According to rev-vdW-DF2, the reaction Ti(N(CH3)2)(Cp)* → Ti(Cp)* + N(CH3)2* on Si/Ti-terminated C54-TiSi2(131) (axes a < b < c) (remark: this method puts whole depositions too far uphill) has a ΔE_rxn (species adsorbed separately) of 0.88 eV.